SevenNet-0 (machine-learned potential) gives MnFeCo$_3$Ni$_3$ (R$\bar{3}$m) a polycrystalline shear modulus in the Voigt-Reuss-Hill approximation of 46.53 GPa, a VRH-averaged elastic modulus E of 124.6 GPa, a c$_{11}$ of 213.7 GPa, a c$_{12}$ of 107.0 GPa, a c$_{13}$ of 80.74 GPa and a c$_{33}$ of 196.9 GPa.